r2SCAN run on Ir4Rh (space group C2/m), Ag substituting for Rh, 1 in 6 finished: lattice constant a = 8.594 Å, lattice constant b = 3.842 Å, lattice constant c = 6.078 Å, mean distance from the doped site to its 12 nearest neighbours = 2.755 Å, change in volume per atom = 0.672 %
r2SCAN run on KNOF2 (space group Pnma), (100) surface, 13.8 Å film finished: ionization potential = 7.2 eV